Simulation summary

## acetic acid adsorbed on bare TiN(111), ending in Ti, undissociated, 1.08 molecules/nm²
r2SCAN+rVV10 results
remark: this method missed its lab check; the slab's magnetism is unchecked; the slab's magnetism is probably much exaggerated; at best metastable, as a reacted form is lower in r2SCAN+rVV10
energy of adsorption, negative when adsorption is favorable: -3.15 eV

## HfCl4 adsorbed on fluorinated hexagonal La2O3(0001), with 15.0 F per nm², undissociated, 0.83 molecules/nm²
ωB97M-V//r2SCAN+rVV10 results
remark: not checked against measurements; one of several forms of this termination; the surface is metastable, as it has a lower form; a bond of the surface opens
energy of adsorption, negative when adsorption is favorable: -2.27 eV

## CH$_2$CHCCH on Cu(111)
rev-vdW-DF2 results
remark: this method missed its lab check
E$_{ad}$ (negative = bound): -1.43 eV
ΔE$_f$ [CH$_4$(g)/H$_2$(g) reference]: 5.47 eV

## HCl(ads) on bare β-phase Si$_3$N$_4$(10$\bar{1}$0), undissociated, 0.76 molecules/nm²
HSE06-D3//r2SCAN+rVV10 results
remark: not checked against measurements; at best metastable, as a reacted form is lower in r2SCAN+rVV10
energy of adsorption, negative when adsorption is favorable: -0.69 eV

## atomic I adsorbed on Al/Ni-terminated NiAl(110) precovered with 7.5 Cl per nm², 0.94 nm² cell
r2SCAN+rVV10//rev-vdW-DF2 results
remark: the same calculation in rev-vdW-DF2 missed its lab check on clean surfaces
E$_{ad}$ (negative = bound): -2.87 eV
adsorption energy relative to that on the clean surface (positive = destabilized): 0.03 eV

## hexafluoroacetylacetone (enol) adsorbed on bare α-Al2O3(0001), undissociated, 0.73 molecules/nm²
r2SCAN+rVV10 results
remark: not checked against measurements; at best metastable, as a reacted form is lower in r2SCAN+rVV10; a bond of the surface opens
energy of adsorption, negative when adsorption is favorable: -1.72 eV

## SiH2(NHtBu)2 adsorbed on hydroxylated monoclinic HfO2(-111), with 2.3 terminal OH, 2.3 bridging OH and 2.3 H2O per nm², undissociated, 0.76 molecules/nm²
rev-vdW-DF2//r2SCAN+rVV10 results
remark: not checked against measurements
energy of adsorption, negative when adsorption is favorable: -1.06 eV

## NH/Ge(100) adsorption system, bare p(2×2) substrate with buckled dimers, undissociated, 0.78 molecules/nm²
ωB97M-V//r2SCAN+rVV10 results
remark: the same calculation in r2SCAN+rVV10 missed its lab check; at best metastable, as a reacted form is lower in r2SCAN+rVV10
energy of adsorption, negative when adsorption is favorable: -3.83 eV

## NH$_3$(ads) on bare β-phase Mo$_2$N(001), undissociated, 0.69 molecules/nm²
rev-vdW-DF2 results
remark: the same calculation in r2SCAN+rVV10 missed its lab check; the surface is metastable, as it has a lower form
energy of adsorption, negative when adsorption is favorable: -1.24 eV

## H$_2$O(ads) on clean Pd(111), undissociated, 0.95 molecules/nm²
RPA@PBEsol//r2SCAN+rVV10 results
remark: this method missed its lab check
energy of adsorption, negative when adsorption is favorable: -0.29 eV

## Al(CH$_3$)$_2$Cl on Ni(111)
r2SCAN+rVV10//rev-vdW-DF2 results
remark: the same calculation in rev-vdW-DF2 missed its lab check; a bond is so stretched that an adsorbate may be little more than its pieces; a pose with a barely broken bond is lower; some starts fell apart, so it may be short-lived
E$_{ad}$ (negative = bound): -1.85 eV
formation energy relative to Al(s), CH$_4$(g), HCl(g) and H$_2$(g): -1.62 eV

## Cl2 adsorbed on Si(100)-(2×1), with one H on each dimer atom, coverage 0.85 per nm², intact
HSE06-D3//r2SCAN+rVV10 results
remark: not checked against measurements; at best metastable, as a reacted form is lower in r2SCAN+rVV10
energy of adsorption, negative when adsorption is favorable: -0.29 eV

## CoCp(CO)2 adsorbed on Al/Co-terminated CoAl(110)
optB88-vdW//rev-vdW-DF2 results
remark: the same calculation in rev-vdW-DF2 missed its lab check; the program warned about an electronic state
E$_{ad}$ (negative = bound): -2.83 eV
formation energy relative to Co(s), CH$_4$(g), H$_2$O(g) and H$_2$(g): 6.74 eV

## HfCl$_4$ adsorbate on a bare m-ZrO$_2$(001) slab, undissociated, 0.93 molecules/nm²
rev-vdW-DF2//r2SCAN+rVV10 results
remark: not checked against measurements; partly dissociated, with a bond stretched by over 18%; the surface is metastable, as it has a lower form; a bond of the surface opens
energy of adsorption, negative when adsorption is favorable: -3.61 eV

## CO$_2$ adsorbed on Ru(0001) with a precoverage of 5.9 CO nm⁻², A = 1.02 nm²
RPBE//rev-vdW-DF2 results
remark: the same calculation in rev-vdW-DF2 missed its lab check on clean surfaces
E$_{ad}$ (negative = bound): 0.73 eV
adsorption energy relative to that on the clean surface (positive = destabilized): 0.37 eV

## Zr(NMe2)4 adsorbed on Si0.5Ge0.5(100), with OH on each dimer's Si and H on its Ge, on alternate sides of the row, coverage 0.82 per nm², intact
HSE06-D3//r2SCAN+rVV10 results
remark: not checked against measurements; one random arrangement of the alloy; at best metastable, as a reacted form is lower in r2SCAN+rVV10
energy of adsorption, negative when adsorption is favorable: -1.31 eV

## W(CO)$_6$ adsorbed on the clean C54 TiSi$_2$(001) surface, undissociated, 0.64 molecules/nm²
optB88-vdW results
remark: not checked against measurements; the thin slab distorts; the surface is metastable, as it has a lower form; at best metastable, as a reacted form is lower in r2SCAN+rVV10
energy of adsorption, negative when adsorption is favorable: -2.83 eV

## CF$_2$ on AlN(0001) terminated by a 3:1 mix of NH$_2$ and NH$_3$ on the top Al atoms, undissociated, 1.00 molecules/nm²
HSE06-D3//r2SCAN+rVV10 results
remark: not checked against measurements; the slab has an unscreened polarization field; at best metastable, as a reacted form is lower in r2SCAN+rVV10
energy of adsorption, negative when adsorption is favorable: -0.16 eV

## SO2 adsorbed on Ir(111), with a quarter layer of O in fcc hollows (2×2), coverage 0.98 per nm², intact
r2SCAN+rVV10 results
remark: not checked against measurements; a bond of the surface opens
energy of adsorption, negative when adsorption is favorable: -1.88 eV

## Hf(NMe2)4 adsorbed on bare bixbyite In2O3(111), undissociated, 0.56 molecules/nm²
ωB97M-V//r2SCAN+rVV10 results
remark: not checked against measurements
energy of adsorption, negative when adsorption is favorable: -3.50 eV

## AlHMe2 adsorbed on α-cristobalite SiO2(101) with 4.9 single silanols per nm², coverage 0.61 per nm², intact
RPBE-D3//r2SCAN+rVV10 results
remark: the same calculation in r2SCAN+rVV10 missed its lab check; counts from the monomer, though the vapour can be largely dimers
energy of adsorption, negative when adsorption is favorable: -1.06 eV

## SiCl$_4$ on Ni/Si-terminated NiSi(111) with 2.6 preadsorbed Si atoms per nm², A = 1.16 nm²
rev-vdW-DF2 results
remark: this method missed its lab check on clean surfaces
E$_{ad}$ (negative = bound): -0.42 eV
adsorption energy relative to that on the clean surface (positive = destabilized): -0.01 eV

## CH3NH2 adsorbed on Si-terminated NbSi2(10-12)
r2SCAN+rVV10//rev-vdW-DF2 results
remark: the same calculation in rev-vdW-DF2 missed its lab check; the surface itself rearranges
E$_{ad}$ (negative = bound): -1.27 eV
formation energy referenced to gas-phase CH$_4$, NH$_3$ and H$_2$: -0.12 eV

## EtOH adsorbed on hydroxylated bixbyite Y2O3(111), with 3.1 bridging OH per nm², undissociated, 0.52 molecules/nm²
RPBE-D3//r2SCAN+rVV10 results
remark: not checked against measurements; at best metastable, as a reacted form is lower in r2SCAN+rVV10; a bond of the surface opens
energy of adsorption, negative when adsorption is favorable: -1.07 eV

## NH$_2$ on hydroxylated β-Ga$_2$O$_3$(010) with 5.8 μ1-OH and 5.8 bridging OH per nm², undissociated, 0.73 molecules/nm²
rev-vdW-DF2//r2SCAN+rVV10 results
remark: not checked against measurements
energy of adsorption, negative when adsorption is favorable: -0.81 eV

## SiH$_3$N(CH$_3$)$_2$ adspecies on the Si termination of NiSi$_2$(111)
optB88-vdW//rev-vdW-DF2 results
remark: the same calculation in rev-vdW-DF2 missed its lab check
E$_{ad}$ (negative = bound): -0.97 eV
E$_{form}$ using CH$_4$, NH$_3$, SiH$_4$ and H$_2$ gases as references: 0.61 eV

## CH$_3$ adspecies on the Si termination of tetragonal MoSi$_2$(112)
rev-vdW-DF2 results
remark: this method missed its lab check
E$_{ad}$ (negative = bound): -2.84 eV
ΔE$_f$ [CH$_4$(g)/H$_2$(g) reference]: -0.38 eV

## SiH$_4$ on clean tetragonal SrTiO$_3$(001) with an outermost SrO layer, undissociated, 0.83 molecules/nm²
RPBE-D3//r2SCAN+rVV10 results
remark: not checked against measurements; the real surface's reconstruction is left out
energy of adsorption, negative when adsorption is favorable: -1.17 eV

## SiH$_2$I$_2$ adsorbed on monolayer MoS$_2$ (freestanding), undissociated, 0.72 molecules/nm²
rev-vdW-DF2//r2SCAN+rVV10 results
remark: not checked against measurements
energy of adsorption, negative when adsorption is favorable: -0.43 eV

## BCl3 adsorbed on bare Ta(110), coverage 0.81 per nm², intact
vdW-DF2 results
remark: the same calculation in r2SCAN+rVV10 missed its lab check; at best metastable, as a reacted form is lower in r2SCAN+rVV10
energy of adsorption, negative when adsorption is favorable: -1.31 eV

## SiBr$_2$Cl$_2$ adspecies on the Si termination of TaSi$_2$(10$\bar{1}$2)
RPBE//rev-vdW-DF2 results
remark: the same calculation in rev-vdW-DF2 missed its lab check
E$_{ad}$ (negative = bound): 0.25 eV
E$_{form}$ using HCl, SiH$_4$, HBr and H$_2$ gases as references: -2.43 eV

## O$_2$(ads) on clean Rh(111), undissociated, 1.01 molecules/nm²
r2SCAN+rVV10 results
remark: this method missed its lab check
energy of adsorption, negative when adsorption is favorable: -1.69 eV